Mn2AlSb in P2_1 | PBE | minimum first-shell distance around Mn 2.514 Å | maximum distance from Mn to its first-shell neighbors 3.129 Å
CdMnTe2 in Cm | PBEsol | minimum first-shell distance around Mn 2.669 Å | maximum distance from Mn to its first-shell neighbors 2.700 Å
MnBi2Se4 in C2/m | PBEsol | minimum first-shell distance around Mn 2.535 Å | maximum distance from Mn to its first-shell neighbors 2.729 Å